First-principles data

compound & space group & case & functional & remark & log10 of the diffusion coefficient in m²/s at 100 °C & log10 of the diffusion coefficient in m²/s at 400 °C & log10 of the diffusion coefficient in m²/s at 800 °C & diffusion E$_a$ (local Arrhenius slope, 400 °C) [eV] & log₁₀[D₀/(m² s⁻¹)] at 400 °C \\
\hline
TiAl$_3$ (titanium trialuminide) & I4/mmm & interstitial nitrogen diffusion, fast-diffusion direction, parallel to the (001) plane & RPBE + harmonic transition-state theory on rescaled r2SCAN geometries and vibrations & not checked against measurements & -23.4 & -15.8 & -12.2 & 1.27 & -6.2 \\
TiSi$_2$ (titanium disilicide) & Fddd & interstitial carbon diffusion, a < b < c setting, along [001], the slowest diffusion direction & PBEsol + harmonic transition-state theory on rescaled r2SCAN geometries and vibrations & not checked against measurements; the barrier for three-dimensional diffusion is at rougher settings & -22.4 & -15.2 & -12.0 & 1.18 & -6.4 \\